[LC-ωPBE-D3(BJ)/SMD//B3LYP-D4] aqueous-phase reaction between Si(CH₃)(OSiH₃)₃ and H₂O₂ forming Si(OCH₃)(OSiH₃)₃ and H₂O, non-ionized species at 1 mol·L⁻¹ in pure water, solvent not modeled explicitly (remark: checked against only a few measurements): Gibbs energy of reaction at 25 °C = -321.5 kJ/mol
[r²SCAN+rVV10//rev-vdW-DF2] the reaction CH3CH(CH3)NCHCNC(CH2)CH3* + O* → CH3CH(CH3)NCHCNC(CH2)CH2* + OH* on Ni(111) (remark: the same calculation in rev-vdW-DF2 missed its lab check; its magnetic state may differ from rev-vdW-DF2's; the barrier may be too low, as DFT didn't follow the whole path): activation barrier from the separately adsorbed reactants = 1.17 eV
[ωB97M-V//r²SCAN+rVV10] SiH₂ on hydroxylated monoclinic ZrO₂(1̄11) with 4.5 bridging OH per nm², 0.75 intact molecules per nm² (remark: not checked against measurements; a bond of the surface opens): adsorption energy (negative if bound) = -2.52 eV
[r²SCAN+rVV10] GaN(0001) with 0.75 ML NH₂ and 0.25 ML NH₃ on the top-layer Ga atoms, band of the rock of NH2 bonded to Ga (mixed with the wag of NH2 bonded to Ga; the 2nd highest in wavenumber of 3 such; 4 modes per cell), cell covering 1.0 square nanometres (remark: the slab has an unscreened polarization field): share of the named motion in the band = 75 %
[DFT (LDA)] monoclinic (P21/c) HfO2 with La on 12.5% of the cation sites and compensating vacancies on 3.12% of the O sites, clamped to the polar phase's (111) plane at +2% biaxial strain, in its own lowest orientation, one quasi-random Hf28La4O62 cell (remark: not checked against measurements): mean static permittivity (at fixed strain) = 19.7, static permittivity normal to the film (at fixed strain, with its long axis at about 55° to the film's normal, its twofold axis at about 55° to the film's normal and the normal within its obtuse angle) = 19.9, mean optical permittivity = 5.05, lowest principal static permittivity (at fixed strain) = 17.6, middle principal static permittivity (at fixed strain) = 20.0, highest principal static permittivity (at fixed strain) = 21.5
[rev-vdW-DF2//r²SCAN+rVV10] bare Ru(0001) slab, tetrakis(dimethylamido)hafnium adsorbed on a full inhibitor layer of thiophene (bound by thiophene → C4H4S*; 2.5 per nm²), cell footprint 1.57 nm² (remark: not checked against measurements): molecular adsorption energy (negative if bound) = -0.80 eV
[PW6B95-D3(BJ)//ωB97X-D3(BJ)] oxidative addition reaction Rh(CH₂CHCH₂)(CO) + H₂O → RhH(CH₂CHCH₂)(OH)(CO) in the gas phase (remark: the same calculation in ωB97M-V missed its lab check on transition metals' reaction enthalpies): reaction enthalpy at 298 K = 24.6 kJ/mol
[rev-vdW-DF2] sublimation 1/3 Ga3(NMe2)3H6(s) → GaC2H8N(g), molecular crystal in the P21/c structure, primitive cell of 4 formula units (remark: this method missed its lab check on differences between like compounds; probably too high, as the crystal has no thermal expansion or disorder): sublimation entropy at 298 K and 1 bar = 191 J/(mol K)